Simulation summary

When an F atom (bonded to Si, and to Zr of the surface; F-Si 1.67 Å, F-surface Zr 2.35 Å) of intact adsorbed SiF4 on bare, unpassivated ($\bar{1}$11) surface of the monoclinic polymorph of ZrO$_2$ (surface coverage 0.75 nm⁻²) is calculated with r2SCAN ΔSCF on r2SCAN+rVV10 geometries (remark: its lab check passed, but had no case like this; at best metastable, as a reacted form is lower), the F 1s binding energy (referenced to the vacuum level of the adsorbate-free surface, calibrated to one measured line) is 691.84 eV. When an F atom (bonded to C, and to Mg of the surface; F-C 1.52 Å, F-surface Mg 2.08 Å) of intact adsorbed hexafluorobutadiene on bare, unpassivated (100) MgO (surface coverage 0.71 nm⁻²) is calculated with PBEsol ΔSCF on r2SCAN+rVV10 geometries (remark: its lab check passed, but had no case like this; at best metastable, as a reacted form is lower), the F 1s binding energy (referenced to the vacuum level of the adsorbate-free surface, calibrated to one measured line) is 690.22 eV. We ran r2SCAN ΔSCF on r2SCAN+rVV10 geometries on an F atom (bonded to B; one of 3 alike) of intact adsorbed BF3 on hydroxylated (001) face of anatase-phase TiO$_2$ bearing 4.7 terminal OH groups per square nanometer (surface coverage 0.78 nm⁻²) (remark: its lab check passed, but had no case like this; the real surface's full reconstruction is left out) and found that its F 1s binding energy (referenced to the vacuum level of the adsorbate-free surface, calibrated to one measured line) is 691.09 eV. We ran HSE06 ΔSCF on r2SCAN+rVV10 geometries on an F atom (in C2F3O2; bonded to C; one of 3 alike) of the adsorbed product of the step OH* + CF3COOH → O2CCF3* + H2O on bixbyite (Ia-3) In$_2$O$_3$ with a hydroxylated (111) face carrying bridging OH at an areal density of 3.4 nm⁻² (surface coverage 0.56 nm⁻²) (remark: its lab check passed, but had no case like this; the product may have lower forms) and found that its F 1s binding energy (referenced to the vacuum level of the adsorbate-free surface, calibrated to one measured line) is 693.00 eV. When an F atom (bonded to C, and to Ru of the surface) of intact adsorbed CH3F on Ru(0001)-p(2×2)-O (θ = 1/4, hcp sites) (surface coverage 0.99 nm⁻²) is calculated with RPBE ΔSCF on r2SCAN+rVV10 geometries (remark: its lab check passed, but had no case like this), the BE(F 1s) relative to the Fermi edge with single-line experimental calibration is 686.43 eV. We ran r2SCAN ΔSCF on r2SCAN+rVV10 geometries on an F atom (bonded to Pt of the surface; one of 2 alike) of reacted F2 (split into 2 × F (on Pt)) on clean Pt(111) surface (surface coverage 0.94 nm⁻²) (remark: its lab check passed, but had no case like this; other products may be lower) and found that its BE(F 1s) relative to the Fermi edge with single-line experimental calibration is 681.26 eV. When a surface F atom (bonded to 2 Hf; 1.4 Å below the adsorbate-free surface's top heavy atom) beside intact adsorbed Ta(NMe2)5 on HfO$_2$($\bar{1}$11) (monoclinic, fluorinated, F coverage 18.3 nm⁻²) (surface coverage 0.76 nm⁻²) is calculated with PBEsol ΔSCF on r2SCAN+rVV10 geometries (remark: its lab check passed, but had no case like this; the surface is metastable, as it has a lower form; a bond of the surface opens), the F 1s binding energy (referenced to the vacuum level of the adsorbate-free surface, calibrated to one measured line) is 692.90 eV. We ran PBEsol ΔSCF on r2SCAN+rVV10 geometries on a surface F atom (bonded to Al; 0.1 Å below the adsorbate-free surface's top heavy atom; F-Al 1.67 Å) beside intact adsorbed HCl on AlN(0001) surface with three F atoms per four surface Al atoms (surface coverage 1.00 nm⁻²) (remark: its lab check passed, but had no case like this; the slab has an unscreened polarization field; the slab's own field lowers the top's lines by roughly 0.55 eV against the substrate's; at best metastable, as a reacted form is lower; a bond of the surface opens) and found that its F 1s binding energy (referenced to the vacuum level of the adsorbate-free surface, calibrated to one measured line) is 690.38 eV.